We ran r2SCAN on barium chlorovanadate apatite (for T = 300 K) and found that its 50% thermal conductivity accumulation frequency is 35 cm^-1 and its 90% thermal conductivity accumulation frequency is 100 cm^-1. We ran r2SCAN on RbGdN4H8 [C2/c] (remark: has imaginary modes; without LO-TO splitting) and found that its highest optical phonon frequency at Γ is 3498 cm^-1.